crystal & system & functional & net magnetic moment μ [μB/atom] \\
\hline
Ir-Rh compound Ir₂Rh & (001) thin film, about 11 Å thick, with Co for the outermost Rh & HSEsol & 0.43 \\